DFT results

Cu2CdSiS4 [I-42m], temperature: 600, doping: 21 | scattering in proportion to the density of states in r2SCAN with spin-orbit coupling | Seebeck coefficient at 600 K and a hole concentration of 10²¹ cm⁻³ with a scattering rate proportional to the density of states 97 μV K⁻¹